LiGaGe (F-43m)
functional: vdW-DF-C09
D(E) averaged from about 0.4 eV below to about 0.4 eV above EF: 0.060 states/eV per atom
arithmetic mean of the Voigt and Reuss shear moduli: 38.08 GPa
E_Hill: 92.50 GPa
stiffness matrix element C11: 92.53 GPa
stiffness matrix element C12: 34.71 GPa
stiffness matrix element C44: 45.80 GPa

MoP (P3m1), neutral Bᵢ defect, 36 atoms per supercell
functional: r2SCAN meta-GGA
D(E) averaged from about 0.4 eV below to about 0.4 eV above EF: 0.328 states/eV per atom

CrB-type CaSi
functional: DFT (PBEsol)
D(E) averaged from about 0.4 eV below to about 0.4 eV above EF: 0.424 states/eV per atom

AlB2-type TiB₂, vanadium substituting for titanium, on 1 of 8 sublattice sites
functional: r2SCAN meta-GGA
D(E) averaged from about 0.4 eV below to about 0.4 eV above EF: 0.181 states/eV per atom

Ga2NP (R3m), neutral P interstitial, 28-atom cell
functional: DFT (PBE)
remark: doubtful
D(E) averaged from about 0.4 eV below to about 0.4 eV above EF: 0.137 states/eV per atom

Ti₃Ir₃GeSi₂ (P3)
functional: DFT (PBEsol)
D(E) averaged from about 0.4 eV below to about 0.4 eV above EF: 0.672 states/eV per atom

Mg6HgSn (P4/mmm), As substituting for Sn, 1 in 4
functional: DFT (PBE)
D(E) averaged from about 0.4 eV below to about 0.4 eV above EF: 0.371 states/eV per atom

IrO2 (Pa-3), Al substituting for Ir, 25% Al
functional: revTPSS
D(E) averaged from about 0.4 eV below to about 0.4 eV above EF: 0.547 states/eV per atom

CoRu2Al3 (P-3m1)
functional: PW91
remark: doubtful
D(E) averaged from about 0.4 eV below to about 0.4 eV above EF: 0.610 states/eV per atom

Ag₆InSn (Pmm2)
functional: r²SCAN+D3(BJ)-ATM
D(E) averaged from about 0.4 eV below to about 0.4 eV above EF: 0.284 states/eV per atom

NiAs (Cm)
functional: DFT-LDA
D(E) averaged from about 0.4 eV below to about 0.4 eV above EF: 0.549 states/eV per atom

TaWN2 (Pmm2)
functional: WC
D(E) averaged from about 0.4 eV below to about 0.4 eV above EF: 0.384 states/eV per atom

Ca₂Sc₂CP₂ (P6̄m2), Ge_P defect, 25% Ge substitution
functional: r2SCAN meta-GGA
D(E) averaged from about 0.4 eV below to about 0.4 eV above EF: 0.202 states/eV per atom

CuCrSe₂ (R3m)
functional: DFT (PBE)
D(E) averaged from about 0.4 eV below to about 0.4 eV above EF: 0.179 states/eV per atom
spin polarization ratio near the Fermi energy: 65.34 %
highest spin moment of any atom: 3.102 μ_B

ZrTa₂C₃ (P3̄m1), vanadium substituting for zirconium, on 1 of 4 sublattice sites
functional: optB86b-vdW
D(E) averaged from about 0.4 eV below to about 0.4 eV above EF: 0.352 states/eV per atom

TaMoCN (P3m1), Sb_Ta defect (site 3 of 3), 16.7% Sb substitution
functional: DFT-LDA
D(E) averaged from about 0.4 eV below to about 0.4 eV above EF: 0.388 states/eV per atom